First-principles data

According to LDA, the (010) surface of TaNbB2 in Amm2 (8.2 Å film) has an electron work function of 4.37 eV.
At the RPBE level, the (10-10) face of CdI2-type palladium ditelluride (film thickness 7.1 Å) shows an electron work function of 4.67 eV.
At the HSE03 level, the (10-10) face of MgGeN2 (magnesium germanium nitride) in R-3m (film thickness 5.1 Å) (remark: doubtful: the step to a band edge, which was taken from another method's bands, may not hold here) shows an electron work function of 3.52 eV.
At the HSE06+D3(BJ)-ATM level, a (10-10) film of Sc2VN3 (about 8 Å thick ({211} on the underlying cubic axes)) (remark: doubtful: this k-mesh is coarse for a metal) shows an electron work function of 2.75 eV.
At the LDA level, a (110)-oriented film of Cu (copper) (≈10 Å thick, Cu → Fe substitution at the outermost Cu sites) shows an electron work function of 3.84 eV.
At the PBEsol level, the (110) face of V2ZnAl in P4/mmm (film thickness 7.3 Å) shows an electron work function of 4.23 eV.
At the PBE level, the (001) face of MoSi2-type FeAl2 in I4/mmm (film thickness 12.7 Å) (remark: doubtful) shows an electron work function of 2.83 eV.
According to PBE, the (100) face of PbSi2Ge3 in I-4m2 (film thickness 4.1 Å) has an electron work function of 4.19 eV.
At the PBEsol level, the (11-20) face of WTi3C4 in R-3m (film thickness 6.1 Å) shows an electron work function of 3.70 eV.
According to r²SCAN, the (100) face of Sn3Ge2 in P4/mbm (film thickness 8.0 Å) has an electron work function of 4.23 eV.
At the PBEsol level, a neutral Te vacancy in a sheet of TiSTe (under +3% of biaxial strain in its plane, 36-atom cell) (remark: doubtful) shows an electron work function of 5.10 eV.
According to PBE, the (11-20) face of AgAl in P-6m2 (film thickness 10.2 Å) has an electron work function of 4.03 eV.
At the PBE level, the (0001) face of hcp lead (film thickness 11.7 Å) shows an electron work function of 3.66 eV. As measured, Pb (A1 (fcc), Fm-3m) has a work function of 4.02 eV (thermionic emission).
According to PBEsol, the (001) face of Pt (platinum) (film thickness 21.8 Å) has an electron work function of 5.75 eV. In the lab, Pt (Fm-3m) shows a work function of 5.64 eV (polycrystal, photoelectric effect).
At the RPBE level, the (001) face of Ni3Al4 in C2/m (film thickness 18.6 Å) shows an electron work function of 4.22 eV.
According to PBEsol, a (110)-oriented film of GaAlN2 (thickness ≈ 8 Å, indexed as {100} in the underlying cubic cell, B substituted for the outermost Al) has an electron work function of 5.09 eV.
According to PBEsol, the (110) face of RePtS2Te2 in Imm2 (film thickness 5.1 Å) has an electron work function of 4.92 eV.
According to r²SCAN, the (11-20) surface of MgMnMo2N4 in P-3m1 (4.3 Å film) (remark: doubtful) has an electron work function of 4.00 eV.
According to LDA+U, a freestanding sheet of CuSnO2 in P4mm (2-layer-thick film) (remark: doubtful) has an electron work function of 5.44 eV.
At the BLYP level, the (010) surface of Mo2C in Pbcn (9.1 Å film) shows an electron work function of 3.51 eV. Measurements on Mo2C (phase not stated) find a work function of 4.74 eV.
At the r²SCAN level, a sheet of AlSb shows an electron work function of 4.15 eV.
At the PBE level, the (0001) surface of Nb2Mn in P-3m1 (14.2 Å film) (remark: doubtful) shows an electron work function of 3.49 eV.
According to SCAN, the (111) surface of Sc in Fm-3m (5.4 Å film) has an electron work function of 3.69 eV. As measured, Sc (phase not stated) has a work function of 3.5 eV (polycrystal, preferred literature value).
According to PBEsol, the (100) surface of Al2Cu in C2/m (11.9 Å film) has an electron work function of 4.16 eV.
According to LDA, the (110) face of CoFe in Pm-3m (film thickness 9.9 Å) has an electron work function of 4.90 eV.
At the PW91 level, the (11-20) face of BiPd in P6_3/mmc (film thickness 10.7 Å) shows an electron work function of 4.32 eV.
According to RPBE, the (100) surface of Co2HfSi2 in I4/mmm (3.7 Å film) has an electron work function of 4.47 eV.
According to LDA, a freestanding sheet of InVSe4 in Pmn2_1 (2-layer-thick film) (remark: doubtful) has an electron work function of 5.65 eV.
At the PBEsol level, a (10-10) film of AgTiGe (about 12 Å thick (on the ordered crystal's own axes), with Zn for the outermost Ag) shows an electron work function of 4.13 eV.
According to PBEsol, the (11-20) face of L11 NiCu (film thickness 6.3 Å) has an electron work function of 4.29 eV.
At the LDA level, a (001)-oriented film of Au (gold) (≈10 Å thick, Au → Pt substitution at the outermost Au sites) shows an electron work function of 6.18 eV.
At the PBEsol level, the (10-10) surface of TiCoSi in P-62m (15.5 Å film) shows an electron work function of 3.96 eV.